DFT results

At the r2SCAN level, TiCa2O4 in P21/c, #14 shows a net magnetization of 0.00 μ_B/atom.

According to r²SCAN+rVV10, BaAc7Sb5Te2Se in R3m has a net magnetization of 0.00 μ_B/atom.